At the HSEsol level, a substitutional As impurity at the S site (As_S) (site 2 of 3) in ordered SnS1.5Se0.5 [P3m1] (doped at 1 in 12, biaxially strained by +1% in the (0001) plane) shows a calculated gap between filled and empty levels of 0.204 eV, a net spin moment of the cell of 0.997 μB and a largest spin moment on one atom of 0.236 μB.
At the PW91 level, cuprite-type Ag2O shows a calculated gap between filled and empty levels of 0.000 eV.
According to r²SCAN, Ga3InAs2Sb2 [P3m1] (biaxially strained by +1.6% in the (0001) plane) has a calculated gap between filled and empty levels of 0.000 eV.
At the GFN1-xTB (tight binding) level, a substitutional Al impurity at the Si site (Al_Si) (site 4 of 9) in ordered Ge0.4375Si0.5625 [P3m1] (substitution level 1/27) shows a calculated gap between filled and empty levels of 0.000 eV.